Computed values

compound & case & method & remark & d$_{TS}$(C-O), breaking bond [Å] & magnitude of the imaginary frequency at the transition state in the rigid-slab approximation [cm^-1] & net adsorbate charge at the transition state from Bader analysis [e] & zero-point energy correction to the forward activation energy [eV] \\
\hline
the reaction CCO* → C2* + O* on Mo(321) precovered with 18.9 O per nm² & 1.11 nm² cell & rev-vdW-DF2 & the layer has a lower arrangement that the search missed; the barrier may be too high, as the path starts above the reactants' lowest state; the surface itself rearranges; counts from the reactant's rearranged layer; the top may be too high, as its layer is in a higher form than the reactant's; may include a further rebuilding of the surface & 1.69 & 497 & -1.73 & -0.05 \\